With DFT-PBE, we obtain for the (0 0 1) face of orthorhombic CsAgCl<sub>2</sub> (11.6 Å film) a surface formation energy of 0.11 J m-2.
With DFT-PBE, we obtain for the (1 1 0) face of α′-CoFe (6.0 Å film) an E<sub>vac</sub> − E<sub>F</sub> of 4.83 eV.
Calculations on the (1 0 0) face of Mo1 Pt1 (No. 51) (9.0 Å film) with PET-MAD-S 1.6 (machine-learned potential) yield a surface formation energy of 2.51 J m-2.
With revPBE, we obtain for the (0 1 0) face of Al1 N2 Sc1 (No. 12) (7.6 Å film) a CBM depth below vacuum of 2.75 eV.